{"formula": "Hf2ZrC3", "sg": "No. 164", "case": "in the unit cell of ZrTa2C3", "xc": "PBEsol", "average DOS within approximately ±0.2 eV of the Fermi level [states/eV per atom]": 0.138, "orientationally averaged unscreened plasma frequency [eV]": 3.445, "intraband plasma frequency ωp (E ∥ ab) [eV]": 3.442, "ħω_p,c [eV]": 3.452, "⟨ρλ⟩ (orientational average) [10⁻¹⁶ Ω m²]": 28.25, "in-plane ρ0 × λ (⊥ c) [10⁻¹⁶ Ω m²]": 28.17}
{"formula": "CuAl", "sg": "No. 166", "case": "uniaxial strain ∥ [0001]: +2.4%", "xc": "rSCAN", "average DOS within approximately ±0.2 eV of the Fermi level [states/eV per atom]": 0.287, "average electron speed at the Fermi level [10⁵ m/s]": 9.578}